DFT results

At the r2SCAN+rVV10 level, the reaction O-H* + Hf(MeCp)2Me2 → O-Hf(MeCp)Me2* + MeCpH (Hf(MeCp)2Me2 = dimethylbis(methylcyclopentadienyl)hafnium) on hydroxylated monoclinic ZrO₂ (1̄11) surface with a bridging OH density of 4.5 nm⁻² (1.33 nm² cell) shows a length of the new Hf-O bond in the product of 1.91 Å.
At the PBEsol on r2SCAN+rVV10 geometries level, Sr substituting for Hf at the 180° domain wall on (010) in ferroelectric orthorhombic (Pca2_1) HfO₂ (with the tetragonal pattern reversed and the polar layers in register, which is locally Pbca, charge -2, defect at (0, 0, 0) of the non-polar parent's cell, one defect per 53 Å² of wall, wall moving with oxygen crossing the cation plane) (remark: not checked against measurements) shows a barrier for the same area of wall without the defect of 0.806 eV.
According to LAK on r2SCAN geometries, an O atom (bonded to 3 Ga and 1 Zn; 2.75 Å from the defect) at an O vacancy (charge 0; the missing O was bonded to 2 Ga and 2 Zn; nearest metals Ga at 1.5 Å, Ga at 1.7 Å, Zn at 2.5 Å, Zn at 2.6 Å and Ga at 3.3 Å) in amorphous ternary oxide containing gallium and zinc in a mole ratio of 5 to 1 (remark: such values missed their lab check; a learned potential made the glass; the sign means little, as η is near 1) has a quadrupole coupling C_Q of ¹⁷O of 2.32 MHz.
At the transition-state theory on r2SCAN+rVV10 level, a single Cu adatom on Ru(0001) with Ta in a quarter of its top layer (remark: not checked against measurements; the added element's arrangement is assumed) shows a rate per path of hopping in the easiest direction (25 °C) of 3e+06 s⁻¹, a rate per path of hopping in the easiest direction (100 °C) of 4.4e+07 s⁻¹, a rate per path of hopping in the easiest direction (250 °C) of 9.4e+08 s⁻¹ and a rate per path of hopping in the easiest direction (400 °C) of 5.1e+09 s⁻¹.
At the HSE06 ΔSCF on r2SCAN+rVV10 geometries level, a C atom (bonded to H, 2 C and Ru; one of 5 alike) of gaseous dicarbonyl(cyclopentadienyl)(ethyl)ruthenium (RuCpEt(CO)2) (isolated molecule) (remark: its lab check passed, but lacked some of these elements) shows a core-level C 1s binding energy (from the vacuum level, calibrated to one measured line) of 290.84 eV and a core-level C 1s binding-energy shift (relative to C bonded to 4 H in gaseous CH4) of 0.00 eV.
According to scalar-relativistic r2SCAN, a single gas-phase pair of neutral Re and Au atoms (lowest electronic state found, the interaction energy over the bare nuclei's repulsion) (remark: not checked against measurements; lacks spin-orbit coupling, which matters here) has a screening function (1.1 Å apart) of 0.00254, a screening function (1.2 Å apart) of 0.00174, a screening function (1.3 Å apart) of 0.00119, a screening function (1.4 Å apart) of 0.000817, a screening function (1.5 Å apart) of 0.000557 and a screening function (1.6 Å apart) of 0.000369.
According to r2SCAN, a Ga atom (bonded to 4 O; 3.91 Å from the defect) at an O vacancy (charge 0; the missing O was bonded to 3 Ga; nearest metals Ga at 1.7 Å, Ga at 1.9 Å, Ga at 3.1 Å, Ga at 3.2 Å and Ga at 3.7 Å) in amorphous Ga2O3 (remark: not checked against measurements; a learned potential made the glass; includes a lasting rearrangement of the glass; with the core hole its sign may differ) has an initial-state Ga 1s binding-energy shift (relative to its element's mean in the defect-free film) of 0.05 eV and an initial-state Ga 1s binding-energy shift (relative to the same atom without the defect) of 0.15 eV.
At the ωB97M-V//ωB97X-D3(BJ) level, the gas-phase dissociation AlMe2(PH3)⁺ → AlMe(PH3) + CH3⁺ (remark: not checked against measurements) shows a dissociation energy at 0 K of 6.65 eV.
According to r2SCAN+rVV10, the reaction Si-O + NH3 → Si-NH2 + H-O of one molecule with one Si-O bond in fluorosilicate glass (SiOF) with 7% F (modelled as Si36F8O68) (at one 1.62 Å bond picked as typical, with the attacked Si bonded to 4 O, and the leaving O to 2 Si at an angle of 142° to the bond, with the molecule beside it, before it reacts) (remark: the glass is a bond-switching model; other bonds change too) has a distance from the attacked Si to the leaving O of 1.62 Å, a distance from the attacked Si to the molecule's N of 4.04 Å, a distance from the molecule's N to the transferred H of 1.02 Å and a distance from the leaving O to the transferred H of 4.74 Å.
At the rev-vdW-DF2//r2SCAN+rVV10 level, the reaction O-Hf(OMe)3* + H2O → O-Hf(OH)(OMe)2* + MeOH (co-reactant's ligand exchange; following O-H* + Hf(OMe)4 → O-Hf(OMe)3* + MeOH; the grafted Hf is bonded to one O and one OH of the surface) on low-cristobalite SiO₂(101) with 4.9 single silanol groups per square nanometre (1.63 nm² cell) (remark: r2SCAN+rVV10 missed its lab check on barriers) shows an activation barrier (from the adsorbed state) of 0.32 eV, a transition-state energy (relative to the separated reactants) of -0.50 eV, a reverse barrier (from the adsorbed products) of 0.19 eV and an overall barrier (largest rise from any state to a later one, desorption included) of 0.85 eV.
At the r2SCAN molecular dynamics level, one impact of a neutral 50 eV Ar atom on clean (100) surface of silicon with buckled dimers in a p(2×2) arrangement (incident at 75° from the normal, on a line that passes 0.90 Å from Si at the top and 1.96 Å from Si 0.7 Å below the top, slab at 0 K, depths below the host's highest atom, negative above it) (remark: one trajectory, not a mean) shows a kinetic energy of the projectile (at 112.8 fs) of 38.36 eV.
At the ωB97X-D3(BJ) level, gaseous SnHBr2⁺ (singlet, cation of: dibromohydridotin) shows a zero-point energy of 0.230 eV.
According to CCSD(T)//ωB97X-D3(BJ), the gas-phase dissociative ionization e⁻ + HfH(vinyl)3 → Hf(vinyl)3⁺ + H + 2 e⁻ (remark: not checked against measurements) has a thermochemical threshold energy at 0 K of 9.03 eV.
At the scalar-relativistic PBE0 level, a single gas-phase pair of neutral Mo and Au atoms (lowest electronic state found, classical scattering by the repulsive part of the potential, by centre-of-mass energy) (remark: not checked against measurements) shows a momentum-transfer cross section (at 100 eV) of 5.20 Å², a momentum-transfer cross section (at 300 eV) of 3.42 Å², a momentum-transfer cross section (at 1000 eV) of 2.02 Å² and a momentum-transfer cross section (at 3000 eV) of 1.13 Å².
At the PBEsol ΔSCF on HSE06 geometries level, an added Hf atom (bonded to 6 O at 1.97 to 2.82 Å; 1.7 Å into the amorphous InGa3Zn2O8 from the interface) at Hf on Ga's site with added H (charge +2; 2.5 Å into the amorphous InGa3Zn2O8 from the interface) in a stack of amorphous Al2O3 on amorphous InGa3Zn2O8 (remark: atoms' shifts narrowly missed their lab check; one small model of the interface; includes a wider rearrangement of the stack) shows a difference of the Hf 4f binding energy from that of gaseous HfF4 (the solid's counted from the valence band maximum of amorphous InGa3Zn2O8, and the gas's from the vacuum level) of -9.82 eV.
At the r2SCAN with semicore states level, an O atom (bonded to 2 Ga and 1 Zn at 1.82 to 2.02 Å) in amorphous indium gallium zinc oxide with an atomic ratio of In:Ga:Zn = 1:3:2 (defect-free, quenched sample 5) (remark: such values missed their lab check; a learned potential made the glass) shows a quadrupole coupling C_Q of ¹⁷O of 4.02 MHz.
At the transition-state theory on ωB97M-V//PBE0-D3(BJ) level, the gas-phase reaction SnCl3(NHtBu) → SnCl3(NH2) + Me2C=CH2 (remark: not checked against measurements) shows a log10 of the high-pressure rate constant in s⁻¹ (200 °C) of -16.1, a log10 of the high-pressure rate constant in s⁻¹ (300 °C) of -10.8 and a log10 of the high-pressure rate constant in s⁻¹ (400 °C) of -7.1.
According to r2SCAN+rVV10, triethylaluminium adsorbed on a full inhibitor layer of aniline (bound by aniline → C6H6N* + ½ H2; 2.0 per nm²), less one molecule per cell, on bare tungsten(110) (1.48 nm² cell) has a shortest distance from the molecule's C to the surface's W of 2.44 Å, a shortest distance from the molecule's Al to the surface's W of 2.68 Å and a height of the precursor's Al above the undisturbed layer's top heavy atom of -0.2 Å.
According to RPBE on rescaled rev-vdW-DF2 geometries, C substituting for one Mo atom 0.7 Å beneath the stepped Mo(321) surface (C relaxes off the site) (remark: the same calculation in rev-vdW-DF2 missed its lab check on pure metals; metastable, as a structure with a displaced host atom lies lower) has a substitution energy (C taken from gaseous CH4 minus 2 H2, Mo returned to solid Mo) of 2.47 eV and a segregation energy (from the like site 4.0 Å deep, negative if this site is favored) of -1.54 eV.
According to HSE06 ΔSCF on r2SCAN+rVV10 geometries, a C atom (bonded to 2 F, and to O and Ga of the surface) of intact adsorbed CF2 on OH-terminated amorphous InGaZnO₄ (6.9 OH nm⁻²) (coverage 0.86 per nm²) (remark: its lab check passed, but had no case like this; one small patch, and a learned potential made the glass; the surface is metastable, as it has a lower form; a bond of the surface opens) has a core-level C 1s binding energy (from the vacuum level of the adsorbate-free surface, calibrated to one measured line) of 294.45 eV.
At the PBEsol level, wurtzite-structure GaN containing 33.3 at.% magnesium and 16.7 at.% tantalum relative to total cations (stress-free, one quasi-random Ga24Mg16Ta8N48 cell, single domain) (remark: not checked against measurements) shows an elastic constant C11 of 244 GPa, an elastic constant C12 of 114 GPa, an elastic constant C13 of 96 GPa, an elastic constant C33 of 186 GPa and an elastic constant C44 of 69 GPa.
According to HSE06, oxygen vacancy in amorphous In–Ga–Zn–O (In:Ga:Zn = 2:1:2) (161-atom sample no. 6) (remark: a learned potential made the glass; not checked against measurements; the highest saddle's energy is only estimated; corrected for the glass's own relaxation) has a long-range migration barrier from the deepest site (charge +2) of 1.65 eV.
At the RPBE + defect scattering theory level, a vacant Al site in orthorhombic Al₃Ni (Pnma) (the 8d Al site) (remark: not checked against measurements) shows a residual resistivity in the dilute limit (averaged over directions) of 18.3 μΩ cm per at.%.
At the r2SCAN level, interstitial Al in amorphous Ti₄₂C₁₇N₄₁ (relaxed from the largest voids, mean over sites) (remark: this method missed its lab check; a learned potential made the glass; some hops end in hardly any well; single hops understate the barrier to diffusion) shows a barrier of the easiest single hop of 1.38 eV and a solution energy at the easiest hop's saddle (against bulk Al) of 0.54 eV.
At the BEEF-vdW on rescaled rev-vdW-DF2 geometries level, O in place of one Si atom 4.4 Å below the Si-terminated tetragonal MoSi2(112) surface (O relaxes off the site) (remark: the same calculation in rev-vdW-DF2 missed its lab check on pure metals) shows a substitution energy (O taken from gaseous H2O minus H2, Si returned to solid Si) of 3.66 eV.
At the ωB97M-V//ωB97X-D3(BJ) level, gaseous Si(nPr)Cl (name: chloro(propyl)silicon) shows a Si 3p share of the extra electron's orbital in the relaxed anion of 88 %, a Cl 3p share of the extra electron's orbital in the relaxed anion of 6 % and a root-mean-square radius of the extra electron's orbital in the relaxed anion of 2.0 Å.
At the rev-vdW-DF2 level, SiCH₃ on Si-terminated MnP-type RhSi(011), axes b < a < c shows a net Bader charge on the adsorbate of 0.52 e, a work function change on adsorption (one adsorbate per 1.58 nm²) of -0.32 eV and a highest harmonic wavenumber of the adsorbate of 3036 cm-1.
According to r2SCAN ΔSCF on r2SCAN+rVV10 geometries, an N atom (in C6H20N3Sn, which has no bond to the surface; bonded to H, 2 C and Sn; donating an H bond to O; one of 2 alike) of reacted Sn(NMe2)4 (split into C6H20N3Sn (with H2 from the slab, with no bond to the surface) and C2H7N (with H from the slab, with no bond to the surface)) on (111) face of TiN with a full O adlayer, one-third H-capped, occupying the positions of the missing next N layer (coverage 1.08 per nm²) (remark: not checked against measurements; an idealized termination; other products may be lower) has an initial-state part of the N 1s shift (relative to N bonded to 2 C and Sn in gaseous Sn(NMe2)4, after adding the adsorbate-free surface's work function) of 1.29 eV.
According to RPBE, diffusion of the interstitial C along the Σ5 (210)[001] symmetric tilt grain boundary in L12 Al3Sc (remark: not checked against measurements) has a migration barrier (along [001]) of 1.00 eV, a migration barrier (along [1-20]) of 1.16 eV, a migration barrier in the easiest direction minus the bulk's of -0.75 eV and a migration barrier in the easiest direction minus the bulk's, plus the segregation energy of -1.10 eV.
At the harmonic transition-state theory on RPBE//rev-vdW-DF2 level, dissociation of surface-bound cyclo[C(CH₂CH₃)CH₂CH₂CH₂CH] into cyclo[C(CH₂CH₃)CH₂CH₂CHCH]* and H* on CoSi₂(111) terminated by Si (remark: the reactant is unbound in this method, so this means little) shows a log10 of the forward rate constant in s⁻¹ (200 °C) of 1.3, a log10 of the forward rate constant in s⁻¹ (300 °C) of 3.1 and a log10 of the forward rate constant in s⁻¹ (400 °C) of 4.5.
At the ωB97M-V//ωB97X-D3(BJ) level, gaseous LaCl(OMe) (name: chloro(methoxo)lanthanum) (remark: not checked against measurements) shows an adiabatic ionization energy of 5.23 eV.
According to scalar-relativistic r2SCAN, a single gas-phase pair of neutral N and I atoms (lowest electronic state found, relative to the separate atoms) (remark: not checked against measurements) has an interaction energy (1.8 Å apart) of -1.904 eV and an interaction energy (2 Å apart) of -2.214 eV.